DFT results

2H-WSe₂, defect pair of the H interstitial and a missing W atom, 2H polytype, at the measured lattice, charge -2, Cs but nearly C2v symmetry by hybrid DFT (HSE06) -> mean distance from H to 2 W neighbours (for the defect's H) 1.878 Å